| Crystal | Space group | Theory | Result |
|---|---|---|---|
| Sc4AlBiN2 | Amm2 | r2SCAN | electronic DOS in a window of about ±0.4 eV centered on the Fermi energy 0.459 states/eV per atom |
| As$_{2}$Ir$_{2}$SeTe | P2$_{1}$ | HSE06 | average distance from Te to its 4 nearest neighbors 2.578 Å; average distance from Se to its 4 nearest neighbors 2.532 Å |